[r2SCAN+U] NiF3 in R-3, at 300 K: intragrain lattice thermal conductivity along a for a grain size of 100 nm = 7.1 W m-1 K-1, phonon thermal conductivity in the b direction inside one 100 nm grain = 7.1 W m-1 K-1, lattice thermal conductivity κ_L of an individual 100 nm crystallite along the c axis = 9.7 W m-1 K-1